At the PBE0-D3(BJ)//ωB97X-D3(BJ) level, the gas-phase ligand exchange Ir(cod)Cp + AlH3 → IrH(cod) + AlH2Cp (cod: 1,5-cyclooctadiene) (remark: not checked against measurements) shows a ΔH of reaction at 298 K of 140.3 kJ mol⁻¹.
According to PW6B95-D3(BJ)//ωB97X-D3(BJ), Ta(CH<sub>3</sub>)<sub>3</sub>ClF + HF → Ta(CH<sub>3</sub>)<sub>3</sub>F<sub>2</sub> + HCl (gas-phase protonolysis) (remark: the same calculation in ωB97M-V missed its lab check on transition metals' reaction enthalpies) has a ΔH of reaction at 298 K of -32.3 kJ mol⁻¹.
At the r2SCAN-D4//ωB97X-D3(BJ) level, the gas-phase oxidative addition CuCp + CH3OH → CuH(CH3O)Cp (remark: the same calculation in ωB97M-V missed its lab check on transition metals' reaction enthalpies; a species has a lower, rearranged form) shows a ΔH of reaction at 298 K of -19.5 kJ mol⁻¹.
At the ωB97M-V//ωB97X-D3(BJ) level, the abstraction reaction MoOCl<sub>4</sub> + GeH<sub>3</sub> → MoOCl<sub>3</sub> + GeH<sub>3</sub>Cl in the gas phase (remark: this method missed its lab check on transition metals' reaction enthalpies) shows a ΔH of reaction at 298 K of -229.3 kJ mol⁻¹, a Gibbs free energy of the products relative to the reactants at 100 °C and 1 bar of -240.3 kJ mol⁻¹, a Gibbs free energy of the products relative to the reactants at 200 °C and 1 bar of -242.8 kJ mol⁻¹, a Gibbs free energy of the products relative to the reactants at 300 °C and 1 bar of -245.2 kJ mol⁻¹ and a Gibbs free energy of the products relative to the reactants at 400 °C and 1 bar of -247.5 kJ mol⁻¹.
According to PW6B95-D3(BJ)//ωB97X-D3(BJ), the gas-phase formation of CuCl and SiCl<sub>3</sub>I from CuI and SiCl<sub>4</sub> via ligand exchange (remark: not checked against measurements) has a ΔH of reaction at 298 K of 63.2 kJ mol⁻¹.
At the PBE0-D3(BJ)//ωB97X-D3(BJ) level, SiH<sub>2</sub>I<sub>2</sub> + CH<sub>3</sub>CH<sub>2</sub>OH → SiHI<sub>2</sub>OCH<sub>2</sub>CH<sub>3</sub> + H<sub>2</sub> (gas-phase protonolysis) shows a ΔH of reaction at 298 K of -95.9 kJ mol⁻¹.
At the PW6B95-D3(BJ)//ωB97X-D3(BJ) level, the reaction ReF<sub>6</sub>(g) + Si<sub>2</sub>H<sub>6</sub>(g) → Re(SiH<sub>3</sub>)F<sub>5</sub>(g) + SiH<sub>3</sub>F(g) (remark: not checked against measurements; strong spin-orbit coupling is left out) shows a ΔH of reaction at 298 K of -77.9 kJ mol⁻¹.
At the r2SCAN-D4//ωB97X-D3(BJ) level, the bimolecular gas-phase abstraction step Br + GeH<sub>4</sub> → GeH<sub>3</sub> + HBr shows a ΔH of reaction at 298 K of -18.4 kJ mol⁻¹.
According to PW6B95-D3(BJ)//ωB97X-D3(BJ), gas-phase ligand exchange between Si(CH<sub>3</sub>)<sub>3</sub>(N(CH<sub>3</sub>)<sub>2</sub>) and SiCl(CH<sub>3</sub>)<sub>3</sub> to give SiCl(CH<sub>3</sub>)<sub>2</sub>(N(CH<sub>3</sub>)<sub>2</sub>) and Si(CH<sub>3</sub>)<sub>4</sub> (remark: not checked against measurements) has a ΔH of reaction at 298 K of -8.9 kJ mol⁻¹.
At the PW6B95-D3(BJ)//ωB97X-D3(BJ) level, W(NH<sub>2</sub>)Br<sub>4</sub> + NH<sub>3</sub> → W(NH<sub>2</sub>)<sub>2</sub>Br<sub>3</sub> + HBr (gas-phase protonolysis) (remark: the same calculation in ωB97M-V missed its lab check on transition metals' reaction enthalpies; strong spin-orbit coupling is left out) shows a ΔH of reaction at 298 K of 22.3 kJ mol⁻¹.
According to ωB97M-V//ωB97X-D3(BJ), MoH<sub>3</sub>Cl + H<sub>2</sub> → MoH<sub>4</sub> + HCl (gas-phase protonolysis) (remark: this method missed its lab check on transition metals' reaction enthalpies) has a ΔH of reaction at 298 K of 144.7 kJ mol⁻¹, a Gibbs free energy of the products relative to the reactants at 100 °C and 1 bar of 142.0 kJ mol⁻¹, a Gibbs free energy of the products relative to the reactants at 200 °C and 1 bar of 141.6 kJ mol⁻¹, a Gibbs free energy of the products relative to the reactants at 300 °C and 1 bar of 141.4 kJ mol⁻¹ and a Gibbs free energy of the products relative to the reactants at 400 °C and 1 bar of 141.3 kJ mol⁻¹.
According to PBE0-D3(BJ)//ωB97X-D3(BJ), the gas-phase formation of SnH(CH<sub>3</sub>)<sub>3</sub> and GeH<sub>3</sub>CH<sub>3</sub> from Sn(CH<sub>3</sub>)<sub>4</sub> and GeH<sub>4</sub> via ligand exchange (remark: not checked against measurements) has a ΔH of reaction at 298 K of -3.4 kJ mol⁻¹.
According to ωB97M-V//ωB97X-D3(BJ), the gas-phase oxidative addition PtCl2(CO)2 + Cl2 → PtCl4(CO)2 (remark: this method missed its lab check on transition metals' reaction enthalpies; the path may end in a higher isomer of the product) has a ΔH of reaction at 298 K of -16.3 kJ mol⁻¹, a Gibbs free energy of the products relative to the reactants at 100 °C and 1 bar of 45.9 kJ mol⁻¹, a Gibbs free energy of the products relative to the reactants at 200 °C and 1 bar of 62.9 kJ mol⁻¹, a Gibbs free energy of the products relative to the reactants at 300 °C and 1 bar of 79.8 kJ mol⁻¹ and a Gibbs free energy of the products relative to the reactants at 400 °C and 1 bar of 96.5 kJ mol⁻¹.
According to r2SCAN-D4//ωB97X-D3(BJ), MoI<sub>4</sub> + H<sub>2</sub>O<sub>2</sub> → Mo(OOH)I<sub>3</sub> + HI (gas-phase protonolysis) (remark: the same calculation in ωB97M-V missed its lab check on transition metals' reaction enthalpies) has a ΔH of reaction at 298 K of -0.3 kJ mol⁻¹.
At the PBE0-D3(BJ)//ωB97X-D3(BJ) level, the gas-phase ligand exchange Sc(Me-amd)Cp2 + AlCl3 → ScCp2Cl + Al(Me-amd)Cl2 (Me-amd: N,N'-dimethylacetamidinate) (remark: not checked against measurements) shows a ΔH of reaction at 298 K of -91.3 kJ mol⁻¹.
According to PW6B95-D3(BJ)//ωB97X-D3(BJ), the gas-phase formation of MoH(O)Cl<sub>2</sub> and SiHCl<sub>3</sub> from MoOCl<sub>3</sub> and SiH<sub>2</sub>Cl<sub>2</sub> via ligand exchange (remark: not checked against measurements) has a ΔH of reaction at 298 K of -2.3 kJ mol⁻¹.
According to PBE0-D3(BJ)//ωB97X-D3(BJ), the gas-phase abstraction Pt(MeCp)(CH3)3 + CF3 → Pt(cyclo[C(CH2)CHCHCHCH])(CH3)3 + CHF3 (remark: the same calculation in ωB97M-V missed its lab check on transition metals' reaction enthalpies) has a ΔH of reaction at 298 K of -55.2 kJ mol⁻¹.
According to r2SCAN-D4//ωB97X-D3(BJ), the gas-phase silylation TaI5 + SiHCl3 → Ta(SiCl3)I4 + HI (remark: not checked against measurements; an atom bridges the metal and another atom in the product) has a ΔH of reaction at 298 K of 106.8 kJ mol⁻¹.
At the CCSD(T)//ωB97X-D3(BJ) level, the gas-phase protolysis Pt(NH2)Cl(CO)2 + NH3 → Pt(NH2)2(CO)2 + HCl (remark: the same calculation in ωB97M-V missed its lab check on transition metals' reaction enthalpies) shows a ΔH of reaction at 298 K of 86.2 kJ mol⁻¹.
At the r2SCAN-D4//ωB97X-D3(BJ) level, the reaction SiH<sub>2</sub>I<sub>2</sub>(g) + Si<sub>2</sub>Cl<sub>6</sub>(g) → SiHI<sub>2</sub>SiCl<sub>3</sub>(g) + SiHCl<sub>3</sub>(g) (remark: not checked against measurements) shows a ΔH of reaction at 298 K of -8.7 kJ mol⁻¹.
According to ωB97M-V//ωB97X-D3(BJ), the gas-phase formation of CoHCl and SiHCl<sub>3</sub> from CoCl<sub>2</sub> and SiH<sub>2</sub>Cl<sub>2</sub> via ligand exchange (remark: not checked against measurements) has a ΔH of reaction at 298 K of 61.1 kJ mol⁻¹, a Gibbs free energy of the products relative to the reactants at 100 °C and 1 bar of 60.5 kJ mol⁻¹, a Gibbs free energy of the products relative to the reactants at 200 °C and 1 bar of 59.5 kJ mol⁻¹, a Gibbs free energy of the products relative to the reactants at 300 °C and 1 bar of 58.4 kJ mol⁻¹ and a Gibbs free energy of the products relative to the reactants at 400 °C and 1 bar of 57.1 kJ mol⁻¹.
At the ωB97M-V//ωB97X-D3(BJ) level, the gas-phase protolysis ScCp3 + CH3OH → Sc(CH3O)Cp2 + CpH (remark: this method missed its lab check on transition metals' reaction enthalpies) shows a ΔH of reaction at 298 K of -43.9 kJ mol⁻¹, a Gibbs free energy of the products relative to the reactants at 100 °C and 1 bar of -58.2 kJ mol⁻¹, a Gibbs free energy of the products relative to the reactants at 200 °C and 1 bar of -61.3 kJ mol⁻¹, a Gibbs free energy of the products relative to the reactants at 300 °C and 1 bar of -64.2 kJ mol⁻¹ and a Gibbs free energy of the products relative to the reactants at 400 °C and 1 bar of -67.0 kJ mol⁻¹.
At the ωB97M-V//ωB97X-D3(BJ) level, the gas-phase ligand exchange PtH2(CH3)Cp + BH3 → PtH3Cp + BH2CH3 (remark: not checked against measurements) shows a ΔH of reaction at 298 K of -85.2 kJ mol⁻¹, a Gibbs free energy of the products relative to the reactants at 100 °C and 1 bar of -99.3 kJ mol⁻¹, a Gibbs free energy of the products relative to the reactants at 200 °C and 1 bar of -103.1 kJ mol⁻¹, a Gibbs free energy of the products relative to the reactants at 300 °C and 1 bar of -106.9 kJ mol⁻¹ and a Gibbs free energy of the products relative to the reactants at 400 °C and 1 bar of -110.7 kJ mol⁻¹.
According to r2SCAN-D4//ωB97X-D3(BJ), the gas-phase abstraction Ir(EtCp)(CO)2 + CH<sub>3</sub> → Ir(cyclo[C(CH<sub>2</sub>CH<sub>2</sub>)CHCHCHCH])(CO)<sub>2</sub> + CH<sub>4</sub> (remark: the same calculation in ωB97M-V missed its lab check on transition metals' reaction enthalpies) has a ΔH of reaction at 298 K of -17.0 kJ mol⁻¹.